Simulation summary

1. amorphous HfO2 with 6.7×10¹⁴ OH/cm², reaction [C8H11O2Si]* + HfCp(NMe2)3 → NMe2* + [C8H11O2Si]Hf(C5H5)(NMe2)2* (HfCp(NMe2)3 = (cyclopentadienyl)tris(dimethylamido)hafnium) at a full inhibitor layer of trimethoxy(phenyl)silane (bound by SiPh(OMe)3 + H* → SiC8H11O2* + CH4O; 2.5 per nm²), A = 1.19 nm², P = 10 Pa: transition-state theory on rev-vdW-DF2//r2SCAN+rVV10 (remark: not checked against measurements; from a constrained structure, not a true saddle; one patch of a glass that a learned potential made; the final products' energy is unknown; with estimated vibrations) base-10 logarithm of the per-site net rate in s⁻¹ at 150 °C, assuming no competing reactions -50.1, base-10 logarithm of the per-site net rate in s⁻¹ at 250 °C, assuming no competing reactions -41.9, base-10 logarithm of the per-site net rate in s⁻¹ at 350 °C, assuming no competing reactions -36.3